DFT results

formula  symmetry  case  functional  remark  result
ZrP2  Pnma  holes  HSE06 with spin–orbit coupling  -  S (600 K, doping 1e+20 cm⁻³) -4 μV/K
Na₅NpO₆  C2/m  electrons  HSE06 with spin–orbit coupling  The electrons are so heavy that they may hop rather than move in bands, which the calculation assumes  S (600 K, doping 1e+18 cm⁻³) -816 μV/K; S (600 K, doping 1e+19 cm⁻³) -617 μV/K; S (600 K, doping 1e+20 cm⁻³) -418 μV/K; S (600 K, doping 1e+21 cm⁻³) -214 μV/K